Simulation summary

monoclinic Na$_2$AcYTe$_4$ (P2/m) by MS0 -> cell volume per atom 34.3 Å³ per atom